{"formula": "Sb-site-doped InSb (F-43m) with 4.5×10²⁰ Se atoms per cm³ (3.12% of that sublattice)", "case": "periodic array of neutral dopants, at the undoped r2SCAN+rVV10 lattice, no spin-orbit coupling", "xc": "HSE06 on r2SCAN geometries", "remark": "not checked against measurements", "dopant scattering potential for electrons (rms matrix element times cell volume, between states 0.83 Å⁻¹ apart and 0.74 eV from the band edge) [eV Å³]": 260}
{"formula": "α-Ga2O3 (R-3c) containing 2.6×10²¹ cm⁻³ substitutional Hf on Ga sites (6.25% site fraction)", "case": "periodic array of neutral dopants, at the undoped r2SCAN lattice, no spin-orbit coupling", "xc": "HSE06 on r2SCAN geometries", "remark": "not checked against measurements", "dopant scattering potential for electrons (rms matrix element times cell volume, between states 0.86 Å⁻¹ apart and 1.91 eV from the band edge) [eV Å³]": 21}
{"formula": "β-Ga2O3 (C2/m) containing La_Ga defects at 6.3×10²⁰ cm⁻³ (1.67% of all Ga sites)", "case": "periodic array of neutral dopants, site beside 6 O, at the undoped r2SCAN lattice, no spin-orbit coupling", "xc": "LAK on r2SCAN geometries", "remark": "not checked against measurements", "dopant scattering potential for electrons (rms matrix element times cell volume, between states 0.56 Å⁻¹ apart and 0.92 eV from the band edge) [eV Å³]": 32}
{"formula": "Cl-substituted ZnSe (F-43m, Se-site dopant fraction 6.25%, dopant concentration 1.4×10²¹ cm⁻³)", "case": "periodic array of neutral dopants, at the undoped r2SCAN lattice, no spin-orbit coupling", "xc": "LAK on r2SCAN geometries", "remark": "not checked against measurements", "dopant scattering potential for electrons (rms matrix element times cell volume, between states 1.11 Å⁻¹ apart and 1.25 eV from the band edge) [eV Å³]": 52}